Computed values

## Cu<sub>8</sub>Sb(100) surface in I4/mmm, 7.8 Å thick layer
PBEsol results
density of states within about 0.2 eV of the Fermi level: 0.202 states/eV per atom

## Ba<sub>3</sub>SiS<sub>5</sub> in P-43m
PBEsol+D4 results
energy of formation: -1.78 eV/atom

## SrNi2Si2N in I4/mmm, (100) surface, 3.8 Å film
r2SCAN results
calculated band gap: 0.00 eV

## CdAt<sub>2</sub> in R-3m, free-standing 2D crystal, thickness of 2 layers
PBEsol+D3 results
mean electron mass: 0.15 m_e

## BaSr<sub>3</sub>Pd in Pm-3m, substitutional rubidium impurity at the barium site (Rb<sub>Ba</sub>), 1/8 substitution
HISS results
density of states within about 0.4 eV of the Fermi level: 0.731 states/eV per atom

## Fr<sub>2</sub>NaFeCl<sub>6</sub> in Fm-3m, neutral iron self-interstitial (Fe<sub>i</sub>), 30-atom supercell
PBEsol results
remark: doubtful: the cell isn't fully relaxed
calculated widest gap near the Fermi level: 0.311 eV
calculated gap between filled and empty levels: 0.000 eV

## GdInO<sub>3</sub> in Pnma, neutral indium on the gadolinium site (In<sub>Gd</sub>), 40-atom supercell
r2SCAN results
calculated widest gap near the Fermi level: 2.765 eV
calculated gap between filled and empty levels: 2.765 eV

## RhMn<sub>3</sub>Se<sub>8</sub> in P-3m1
HSE06 results
remark: doubtful: it includes the strain energy of another functional's geometry
energy of formation: -0.51 eV/atom